DFT (r2SCAN) gives SnAg3NaSe4 [P-43m] a birefringence (n_e − n_o) of 0.000.
PET-OMAD-S+D3(BJ) (machine-learned potential) predicts that YAgTiS4 [Imma] has a Voigt–Reuss–Hill shear modulus of 24.32 GPa, a VRH Young's modulus of 66.09 GPa, a Hill-averaged Poisson ratio of 0.359, a polycrystalline longitudinal sound velocity of 5.049 km s⁻¹, a shear sound speed (polycrystalline) of 2.371 km s⁻¹ and an elastic Debye temperature θ_D of 290.6 K.
AM05 predicts that InSc2Y3N6 [C2/m] has a V/N of 13.0 Å³ per atom.
AM05 predicts that Cd4Zn2Se5Te [P3m1] (at 0.5 GPa) has a V/N of 27.6 Å³ per atom.